Simulation summary

[r2SCAN meta-GGA] diamond cubic Si, complex of a carbon substitutional and a nitrogen interstitial defect, defect charge of -1 (remark: such values missed their lab check; one k-point can split like atoms by about 0.3 eV; the frozen core may make Si's shifts 10 to 20% too large): initial-state Si 2p binding-energy shift from the perfect crystal (mean over 2 atoms 3.8 Å from the defect's centre) = -0.61 eV, initial-state Si 2p binding-energy shift from the perfect crystal (one atom 4.4 Å from the defect's centre) = -0.23 eV, initial-state Si 2p binding-energy shift from the perfect crystal (one atom 4.9 Å from the defect's centre) = -0.47 eV, initial-state Si 2p binding-energy shift from the perfect crystal (one atom 5.0 Å from the defect's centre) = -0.28 eV